Calculated properties

Task: estimate the DFT-r2SCAN result for Nb/c-BN (001).
Answer: interface energy 3.17 J/m²

Q: What does DFT-r2SCAN give for Y$_{3}$Ge$_{5}$/GaAs (001)?
A: The interface energy is -0.24 J/m².

Q: What does DFT-r2SCAN give for Sc/InP (001)?
A: The interface energy is -3.01 J/m².

Task: estimate the DFT-r2SCAN result for NbPt$_{2}$/β-Ga$_{2}$O$_{3}$ (010).
Answer: interface energy 1.36 J/m²

Task: estimate the DFT-r2SCAN result for Hf2Si on Si(111).
Answer: interface energy 1.02 J/m²

Task: estimate the DFT-r2SCAN result for TiRh$_{3}$/β-Ga$_{2}$O$_{3}$ (100).
Answer: interface energy 0.29 J/m²

Task: estimate the DFT-r2SCAN result for α-FeSi$_{2}$/Si (110), with Te segregated at the interface.
Answer: interface energy 1.51 J/m²

Task: estimate the DFT-r2SCAN result for MoSi$_{2}$/Si (110), with Pd segregated at the interface.
Answer: interface energy 1.31 J/m²